First-principles data

## Nb2Ni3Co (R-3m, No. 166), at 2.5 GPa
r2SCAN meta-GGA results
remark: without LO-TO splitting
ω_max(Γ): 397 cm^-1

## ZrPd2In (Fm-3m)
PET-OMat-S (machine-learned potential) results
remark: without LO-TO splitting
ω_max(Γ): 156 cm^-1

## LaHfTaO6 (P4_2nm, No. 102)
r2SCAN+D3(BJ)-ATM results
remark: without LO-TO splitting
ω_max(Γ): 822 cm^-1

## Ga4NP2As (I-42m, No. 121), +5.4% shear strain between [110] and [001]
HSE06 hybrid DFT results
remark: without LO-TO splitting
ω_max(Γ): 565 cm^-1